CoNiB₂ in Pmc2₁, orthorhombic | r²SCAN | mean distance from Ni to its 7 nearest neighbours 2.125 Å